First-principles data

Task: estimate the r2SCAN on HSE06 geometries result for the V_P-Mg_Ga associate in GaP (charge -3, spin 1/2, about Cs symmetry, nucleus: P with 4 Ga at 2.36 to 2.38 Å, 6.27 Å from the atom with the most spin, mean of 2 alike) (remark: the isotropic part lacks core polarization).
Answer: isotropic hfcc a(³¹P) 46.0 MHz and b(³¹P) (A∥ = a + 2b) 7.07 MHz

Q: What does HSE06 hybrid DFT give for the V_P-S_P associate in InP (charge +1, spin 1/2, about C1 symmetry, nucleus: P with 4 In at 2.54 to 2.56 Å, 2.56 Å from the atom with the most spin) (remark: this charge is never the stable one; the isotropic part lacks core polarization)?
A: The isotropic hfcc a(³¹P) is 132 MHz and the b(³¹P) (A∥ = a + 2b) is 23.5 MHz.